Simulation summary

When Mn on Ga's site next to a vacancy of N in wurtzite GaN [P63mc] (charge 0, spin 5/2, about Cs symmetry, nucleus: Ga with 4 N at 1.92 to 1.97 Å, 3.25 Å from the atom with the most spin, mean of 2 alike) is calculated with PBEsol on HSE06 geometries, the quadrupole coupling eQVzz/h of ⁶⁹Ga is -7.43 MHz and the net spin on the atom (in its Voronoi cell) is 0.009 electrons. When Ga-site K (K_Ga) in beta-gallium oxide [C2/m] (charge +2, spin 2, on the Ga site with 4 O at a mean 1.84 Å, about C1 symmetry, nucleus: Ga with 6 O at 1.87 to 2.10 Å, 5.03 Å from the atom with the most spin) is calculated with DD-PBE0 on HSE06 geometries (remark: a lower, rearranged state exists; the ground state is unsure), the quadrupole coupling eQVzz/h of ⁶⁹Ga is -25.1 MHz and the net spin on the atom (in its Voronoi cell) is -0.011 electrons.